r2SCAN predicts that La₈ZnGa₂ (C2/m, no. 12) has a hyperbolic window width of 0.00 eV and an average imaginary part of the interband relative permittivity (800–2500 nm) of 52. r2SCAN gives Na₃MgRu₂O₆ (P-1, no. 2) a ΔE_hull of 12 meV per atom, a cohesive energy of 4.59 eV/atom and a volumetric mass density of 5.19 g/cm³.